Within PET-OMat-S (machine-learned potential), a neutral Zr-on-Ba antisite defect (site 1 of 2) in Ba3 O9 Sn2 Zr1 (space group P4/mmm, no. 123) (30-atom host supercell, chemical potentials taken from the elemental phases) is found to have a formation enthalpy of 1.47 eV.

A (100)-oriented surface of Au2 La1 Si2 (space group I4/mmm, no. 139) (thickness t = 8.8 Å) was studied in SevenNet-0 (machine-learned potential), where its surface energy σ equals 0.70 J/m².

Within BLYP, a neutral vacant Ge site (5-fold site) in Ge2 La1 Ti1 (space group Cmcm, no. 63) (32-atom host supercell, chemical potentials taken from the elemental phases) (remark: doubtful: it includes the strain energy of another functional's geometry) is found to have a formation enthalpy of 2.11 eV.

A 2D form of Br3 Cr1 was studied in GGA-PBEsol, where its calculated electronic band gap equals 1.54 eV.

ordered BaZr₀.₇₅Ti₀.₂₅O₃ (space group Im3̄m, no. 229) was studied in HSEsol, where its calculated electronic band gap equals 4.12 eV.

B1 Co1 Ni1 (space group Ima2, no. 46) was studied in GGA-PBEsol, where its average DOS within approximately ±0.2 eV of the Fermi level equals 1.051 states/eV per atom and its largest on-site spin moment equals 0.280 μ_B.

Within DFT-LDA, a neutral vacant Ga site in a sheet of Ga1 Se1 (Ga-rich, in-plane ε_xx = ε_yy = -0.8%, 36 atoms per cell) (remark: doubtful: it includes the strain energy of another functional's geometry) is found to have a formation enthalpy of 2.82 eV.

ordered Hf₀.₅Zr₀.₅Si₀.₂₅Ge₀.₇₅O₄ (space group P4̄m2, no. 115) was studied in SevenNet-0 (machine-learned potential), where its bulk modulus K equals 195 GPa.